Computed values

| Formula | Space group | Theory | Calculated band gap [eV] |
|---|---|---|---|
| PdSnS3 | C2/m, #12 | DSH | 2.46 |
| PtSSe | C2/m | r²SCAN+SOC | 0.83 |